{"compound": "cobalt distannide", "space_group": "I4/mcm", "method": "DFT (r2SCAN)", "remark": "metallic, and in good metals electrons carry most of the heat", "electronic thermal conductivity from the Wiedemann–Franz law at room temperature [W m-1 K-1]": 59, "bulk/shear modulus ratio": 1.58, "P-wave velocity VP [km s⁻¹]": 4.62, "vt [km s⁻¹]": 2.70, "mean sound velocity vm [km s⁻¹]": 3.00, "TD [K]": 340, "lower limit of lattice thermal conductivity [W m-1 K-1]": 0.81}
{"compound": "CsPbBiI6", "space_group": "P312", "method": "hybrid DFT (HSE06)", "theoretical band gap [eV]": 3.2}
{"compound": "SrCa₂PbCl₈", "space_group": "P2/m", "method": "r2SCAN+rVV10 shifted to the HSE06 gap", "long-wavelength limit of the optical refractive index n∞": 1.76, "high-frequency dielectric constant": 3.09, "real part of the complex refractive index at 589 nm": 1.79, "Δn(λ → ∞)": 0.031, "refractive-index anisotropy at 589 nm": 0.032, "V-number": 32}
{"compound": "SrRhSb₂", "space_group": "Cmcm", "method": "r2SCAN+rVV10", "V/N [Å³/atom]": 26}
{"compound": "AgRh(SO4)2", "space_group": "C2/m", "method": "DFT (r2SCAN)", "energy separation between the two highest valence bands [eV]": 0.36}
{"compound": "YAgSnTe₃", "space_group": "Cmcm", "method": "r2SCAN + spin-orbit coupling", "hole-band spin splitting [meV]": 0.00, "valence-band spin-splitting coefficient α [eV Å]": 0.00, "spin-orbit-induced spin splitting in the conduction band [meV]": 0.00, "k-linear conduction-band spin-splitting coefficient [eV Å]": 0.00}
{"compound": "Ca2AgZn2", "space_group": "C2/c", "method": "DFT (r2SCAN)", "product of resistivity and electron mean free path along the least favourable axis [×10⁻¹⁶ Ω m²]": 17.6}
{"compound": "TlBaIO6", "space_group": "P-31c", "method": "DFT (r2SCAN)", "shortest I–O bond length [Å]": 1.89, "shortest Tl–O bond length [Å]": 2.26, "shortest Ba–O bond length [Å]": 2.71}
{"compound": "KCu₄(PO₄)₃", "space_group": "P1̄", "method": "DFT (r2SCAN)", "E above hull [meV per atom]": 2, "energy of cohesion [eV per atom]": 4.82, "volumetric mass density [g/cm³]": 4.04}
{"compound": "LiBa₃Pu₂O₉", "space_group": "Cm", "method": "DFT (r2SCAN)", "magnetic moment per atom [Bohr magnetons per atom]": 0.1}
{"compound": "Li2MoO3", "space_group": "C2/m", "method": "hybrid DFT (HSE06)", "max abs(m) in Mo atomic spheres [μ_B]": 0.94}
{"compound": "NaZr₂V₃O₁₂", "space_group": "R3̄c", "method": "r2SCAN shifted to the HSE06 gap", "refractive index at 589 nm (E ⊥ c)": 2.00, "refractive index along the c axis at 589 nm": 1.98}